crystal	space group	system	method	remark	theoretical energy band gap [eV]	experiment
Cl4 Mn1 Sr1	P2/m, No. 10	in the CaMnCl4 lattice	M11	-	10.40	-
Ba1 Pt2 Si1	P63/mmc, No. 194	-	hybrid DFT (HSE06)	-	0.00	-
ScRhGa	Pnma	-	hybrid DFT (HSE06)	-	0.00	-
Ge1 Ir8	I4/mmm, No. 139	biaxially strained by +2% in the (110) plane	DFT (r2SCAN)	-	0.00	-
Hg3HfSe2Br6	P21/c	+2.25% shear strain between [100] and [010]	MS1	-	2.30	-
TiPt2Al4	R-3m	+1.5% biaxial strain in the (11-20) plane	DFT (PBEsol)	-	0.00	-
Sr3Bi2O4Te2	R-3m	-	HISS+SOC	-	0.64	-
Rh1 Si5 U1	P4/mmm, No. 123	-	PBEsol+SOC	-	0.00	-
In2Al4N3P3	P3m1	on the lattice of In2Al4N3As3	hybrid DFT (HSE06)	-	0.00	-
CrCo4Ga3	Pmmm	-	DFT (PBEsol)	-	0.00	-
Pt1 Y2 Zn1	P4/mmm, No. 123	-	HISS	-	0.00	-
Bi1 Sb1 Tl2	P-4m2, No. 115	-	hybrid DFT (HSE06)	-	0.00	-
O4 Rb1 Se1	P-1, No. 2	in the KSeO4 lattice	DFT (PBEsol)	-	3.38	-
iridium monosilicide	Pm-3m, No. 221	in the CoSi lattice	DFT (PBEsol)	-	0.00	-
Lu1 Se2	Pmmn, No. 59	uniaxial strain ∥ [100]: +3%	hybrid DFT (HSE06)	doubtful: the cells may differ in a second way, such as a distortion that only some of them made, so their differences needn't come from the stated change	0.46	-
B1 cadmium sulfide	-	at 7.5 gigapascals	r2SCANh	-	1.31	CdS (P63mc) at ambient pressure: band gap = 2.42 eV (bulk)